Simulation summary

Au<sub>2</sub>NiPdSn<sub>6</sub>(0 1 0) slab (space group No. 14), film thickness 6.4 Å; hybrid DFT (HSE06); calculated band gap: 0.00 eV
O<sub>4</sub>SnZr(1 0 0) slab (space group No. 119), film thickness 7.9 Å; DFT (LDA); calculated band gap: 2.67 eV
Co<sub>2</sub>Hf<sub>2</sub>Zn (space group No. 71); hybrid DFT (HSE06); calculated band gap: 0.00 eV
Pd<sub>5</sub>V<sub>4</sub>(0 0 1) slab (space group No. 139), film thickness 3.7 Å; hybrid DFT (HSE06); calculated band gap: 0.00 eV
NbW<sub>8</sub> (space group No. 139); hybrid DFT (HSE06); calculated band gap: 0.00 eV
Fe<sub>3</sub>GaNi<sub>4</sub>(1 0 0) slab (space group No. 139), film thickness 3.5 Å; DFT (PBEsol); calculated band gap: 0.00 eV
Nb<sub>8</sub>W(1 1 0) slab (space group No. 139), film thickness 6.9 Å; hybrid DFT (HSE06); calculated band gap: 0.00 eV
CdS<sub>2</sub>Zn (space group No. 156); GLLB-SC; calculated band gap: 2.72 eV